At the PBEsol level, the sodium thallium cadmium sulfide NaTlCdS2 [C2/m] shows a lowest Γ-point phonon frequency excluding acoustic modes (imaginary reported as negative) of 31.24 cm^-1.

At the PET-MAD-S 1.6 (machine-learned potential) level, InGaSbAs [P4/nmm] shows a lowest Γ-point phonon frequency excluding acoustic modes (imaginary reported as negative) of 35.60 cm^-1.

At the PBEsol level, Pb2SnSSe2 [P-3m1] (-2% biaxial strain in the (10-10) plane) shows a lowest Γ-point phonon frequency excluding acoustic modes (imaginary reported as negative) of 47.01 cm^-1.

According to SevenNet-0 (machine-learned potential), Mg3ZnSe4 [I-42m] has a lowest Γ-point phonon frequency excluding acoustic modes (imaginary reported as negative) of 79.20 cm^-1.

At the PET-OMat-S (machine-learned potential) level, MoSi2-type Au2Al (-0.8% uniaxial strain along [110]) shows a lowest Γ-point phonon frequency excluding acoustic modes (imaginary reported as negative) of 72.65 cm^-1.

According to r²SCAN, MgCdSSe [P4/mmm] has a lowest Γ-point phonon frequency excluding acoustic modes (imaginary reported as negative) of 71.52 cm^-1.

At the MACE-MPA-0 (machine-learned potential) level, LuCo2Ge2 [I4/mmm] shows a lowest Γ-point phonon frequency excluding acoustic modes (imaginary reported as negative) of 64.10 cm^-1.

At the r²SCAN level, the silver platinum fluoride Ag2PtF6 [R-3] (+1.5% shear strain between [1-100] and [0001]) shows a lowest Γ-point phonon frequency excluding acoustic modes (imaginary reported as negative) of 46.12 cm^-1, an orientationally averaged electronic relative permittivity ε_r,∞ of 3.050 and a n_∞ (orientational average) of 1.746.

According to PBEsol, the lithium zinc gallium oxide LiZn2GaO4 [I-42m] has a lowest Γ-point phonon frequency excluding acoustic modes (imaginary reported as negative) of 148.2 cm^-1.

According to PBEsol, the Cs-Rb-Bi compound CsRb2Bi [Fm-3m] has a lowest Γ-point phonon frequency excluding acoustic modes (imaginary reported as negative) of 38.46 cm^-1.

At the PET-OMat-S (machine-learned potential) level, Ru4Al3Ge [P4/mmm] shows a lowest Γ-point phonon frequency excluding acoustic modes (imaginary reported as negative) of 69.68 cm^-1.

According to PBEsol, the cesium rubidium magnesium hydride Cs2RbMg3H9 [R-3m] (-1% uniaxial strain along [11-20]) has a lowest Γ-point phonon frequency excluding acoustic modes (imaginary reported as negative) of 56.79 cm^-1.